* PdSiSe3 [C2/m], -1% uniaxial strain along [100]: HSE06 hybrid DFT calculated smallest direct gap 2.083 eV
* Rh6CuNiAl4 [I4/mmm], +1.2% biaxial strain in the (001) plane: DFT (PBEsol) density of states within about 0.4 eV of the Fermi level 0.706 states/eV per atom, spin polarisation near the Fermi level -22.84 %, largest spin moment on one atom 0.794 μB, energy relative to the unstrained cell 3.391 meV/atom, mean in-plane stress, positive in tension 3.542 GPa
* GeSi5 [P3m1]: HSEsol calculated band gap 0.82 eV
* La2Zn3Si [Fmmm]: r2SCAN meta-GGA volume 22.7 Å³/atom
* C4N5O3 [P-1], at 4.5 GPa: r2SCAN+D3(BJ) lattice constant a 3.763 Å, lattice constant b 7.436 Å, lattice constant c 9.062 Å, density 2.310 g/cm³, mean distance to the nearest neighbour 1.318 Å, mean distance from the O site to its 2 nearest neighbours 1.360 Å
* Hg2BeTe3 [I4/mmm]: OFR2 density of states within about 0.2 eV of the Fermi level 0.499 states/eV per atom
* ScTeCl [Pmmn]: DFT-LDA (remark: doubtful: the gap is so narrow that the bands may be crossed or inverted) calculated band gap 0.05 eV
* Be2Zn3S5 [R3m], at 10 GPa: DFT (PBEsol) volume 15.6 Å³/atom
* B5AlP5As [P3m1]: SCAN (remark: doubtful: the gap is so narrow that the bands may be crossed or inverted) calculated band gap 0.08 eV
* Al2TaC2 [C2/m], C2/m order: SCAN density of states within about 0.4 eV of the Fermi level 0.287 states/eV per atom
* Sn7Te [Fm-3m]: MACE-MPA-0 (machine-learned potential) volume 27.8 Å³/atom
* Hf4Fe4Cu2Rh2AlIn3 [Fmm2], -0.5% biaxial strain in the (001) plane: HSE12s calculated band gap 0.00 eV
* WMoTe4, sheet: r2SCAN meta-GGA lattice constant a 3.498 Å, lattice constant b 6.323 Å, mean distance to the nearest neighbour 2.743 Å, height between the outermost atoms 4.122 Å
* Mo2Se3Te [P-6m2]: TASK hole mass (harmonic mean over directions) 0.876 m_e
* eitelite Na2MgC2O6: rSCAN energy of formation -2.09 eV/atom
* pyrochlore lanthanum zirconium oxide: r2SCAN meta-GGA mean electron mass 1.07 m_e
* BaB6 (barium boride) [Pm-3m]: optB88-vdW longitudinal speed of sound in a polycrystal 8.622 km/s, transverse speed of sound in a polycrystal 5.518 km/s, elastic Debye temperature 806.5 K; vs experiment: Debye temperature 824 K
* Hf2CrMn3 [R-3m], +2.4% biaxial strain in the (10-10) plane: PBEsol+DMFT largest lasting moment of a d shell in the paramagnet 0.793 μB, largest instantaneous moment of a d shell 2.194 μB, mass enhancement of the quasiparticles 1.705
* Hf3PtS2Se6 [P2/m], +1% uniaxial strain along [010]: MN15-L calculated band gap 0.51 eV
* MnAu4Mg3 [I4/mmm], +1.5% biaxial strain in the (001) plane: DFT (PBEsol) lattice constant a 4.627 Å, lattice constant c 12.63 Å, density 11.24 g/cm³, mean distance to the nearest neighbour 2.784 Å, shortest distance from Au to its first shell of neighbours 2.777 Å, longest distance from Au to its first shell of neighbours 3.272 Å
* Ba2FePtN [P4/mmm], at 4 GPa: PBEsol+DMFT calculated band gap 0.00 eV
* Sb4As2TeS3 [Cm], -0.8% uniaxial strain along [010]: rev-vdW-DF2 volume 25.9 Å³/atom
* In3GaAs2Sb2 [Pmm2], +1.5% biaxial strain in the (001) plane: PET-OMat-S (machine-learned potential) volume 31.8 Å³/atom
* CrFeIr2 [Pmmm], +2% biaxial strain in the (001) plane: DFT-LDA (remark: doubtful) magnetocrystalline anisotropy (positive for an easy axis) -0.202 meV/atom, magnetocrystalline anisotropy per volume (positive for an easy axis) -2.552 MJ/m³
* Mg3BN3 (magnesium boronitride) [P4/mmm], +2% biaxial strain in the (001) plane, other dimensions held: HSE06 hybrid DFT onset of strong absorption (10 per μm) 4.651 eV, reflectance at 589 nm 12.33 %, refractive index at 589 nm 2.082, extinction coefficient at 589 nm 0.033, refractive index at 193 nm 2.370, extinction coefficient at 193 nm 0.504
* BrI [Cmcm], started as Cmcm: rev-vdW-DF2 (remark: doubtful) lattice constant a 7.042 Å, lattice constant b 4.772 Å
* MgV2O5 [Cmcm], +3.38% shear strain between [001] and [100]: HLE17 net moment 0.25 μB/atom
* Ca2CoO3 [C2/m]: DFT-LDA (remark: not the ground state; doubtful: it includes the strain energy of another functional's geometry) energy of formation -2.39 eV/atom
* PrIrSi [P4/nmm]: r2SCAN meta-GGA net moment 0.81 μB/atom
* HgZn3Se3Te [R3m]: r2SCAN meta-GGA hole mass (harmonic mean over directions) 0.193 m_e
* FeBi2F8 [C2/m], +1% biaxial strain in the (001) plane: r2SCAN0 largest spin moment on one atom 3.631 μB
* CoPtRu2Si5 [P3m1]: vdW-DF-cx (remark: doubtful: it includes the strain energy of another functional's geometry) energy of formation -0.27 eV/atom